| crystal | case | method | remark | Fermi level, counted upwards from the conduction band minimum, at which the ion takes two electrons and parts into a neutral O vacancy and a distant ion (charge +1) [eV] |
|---|---|---|---|---|
| Cl on O's site in amorphous InGaZnO4 of low density (5.24 g/cm³) | at an O site originally bonded to Ga at 1.82 Å, In at 2.15 Å, In at 2.19 Å | r2SCAN | a learned potential made the glass; not checked against measurements; one site in one model | 0.52 |
| substitutional F on the O site in amorphous Ga-Zn-O (Ga:Zn = 2:1) | at an O position whose bonds measured 1.81 and 1.88 Å to Ga and 1.99 Å to Zn before the defect was introduced | DD-PBE0 | a learned potential made the glass; not checked against measurements; one site in one model; includes a lasting rearrangement of the glass | -0.54 |